Computed values

BEEF-vdW run on CsCdInP2 (space group C2/m) finished: calculated widest gap near the Fermi level = 0.660 eV, calculated gap between filled and empty levels = 0.660 eV
MVS run on Pd2Pt8Rh(100) surface (space group C2/m), 6.8 Å thick layer finished: work function = 4.80 eV
TASK run on Zn3Ag4Zr2 (space group Fmmm) finished: calculated band gap = 0.00 eV
r²SCAN run on Cs2ZnF5 (space group P4/mmm), neutral F vacancy (6-fold site), 32-atom cell finished: mean outward shift of the defect site's first shell of neighbours = 0.105 Å, largest shift of a host atom = 0.148 Å
r²SCAN run on Ni5O8 (space group C2/m) (remark: not the ground state) finished: volume = 9.3 Å³/atom
HSE run on MoTa2(100) surface (space group C2/m), 16.0 Å thick layer (remark: doubtful: it includes the strain energy of another functional's geometry) finished: surface energy = 3.31 J/m2
PET-OMat-S (machine-learned potential) run on Mg4HgSeTe4 (space group Cm) finished: volume = 33.4 Å³/atom
PET-OMat-S (machine-learned potential) run on InAlPd4La (space group I-4m2) finished: transverse speed of sound in a polycrystal = 1.851 km/s, elastic Debye temperature = 234.1 K
GGA-PBEsol run on TcCs2Br4I2 (space group I4/mmm) finished: calculated band gap = 0.00 eV
mTASK run on Ga2Pt2Rh(0001) surface (space group P-3m1), 10.4 Å thick layer (remark: doubtful) finished: density of states within about 0.2 eV of the Fermi level = 0.370 states/eV per atom
r2SCAN-L run on InAg2BaSe4 (space group I-42m) (remark: doubtful: it includes the strain energy of another functional's geometry) finished: formation energy = -0.86 eV/atom
BLYP run on ZnZr8N4 (space group P-1), neutral zinc interstitial (Zn_i), simulation box of 26 atoms finished: density of states within about 0.4 eV of the Fermi level = 0.523 states/eV per atom
HSE run on AlV2N(11-20) surface (space group R-3m), 8.6 Å thick layer finished: calculated band gap = 0.00 eV
r²SCAN run on Hf3B2Bi (space group P63/mmc), neutral Hf vacancy (6-fold site), 36-atom cell finished: mean outward shift of the defect site's first shell of neighbours = 0.040 Å, largest shift of a host atom = 0.056 Å
GGA-PBEsol run on Sc2YGdO6 (space group Pmn21) (remark: doubtful) finished: mean electron effective mass = 6.50 m_e
HSE run on IrBaO5(001) surface (space group P-1), 13.2 Å thick layer (remark: doubtful) finished: calculated band gap = 0.42 eV